DFT results

When gaseous Ir(CO)(PF3)⁺ (singlet, cation of: carbonyl(trifluorophosphine)iridium) is calculated with PBE0-D3(BJ)//ωB97X-D3(BJ), the electronic energy of the triplet state with respect to the singlet state is 0.55 eV.

We ran r²SCAN on a self-supporting film (orientation (001), thickness 1.19 nm) of platinum silicide (No. 62) ([100] transport at 300 K, 16 atomic layers, two Si-terminated surfaces with an as-cut outer Si–Pt interlayer distance of 0.66 Å) (remark: not checked against measurements) and found that its Sharvin conductance per unit width with EF shifted by -0.2 eV is 4.94 G₀/nm, its Sharvin conductance per unit width with EF shifted by -0.1 eV is 4.44 G₀/nm, its Sharvin conductance per unit width with EF shifted by +0.1 eV is 4.22 G₀/nm and its Sharvin conductance per unit width with EF shifted by +0.2 eV is 5.21 G₀/nm.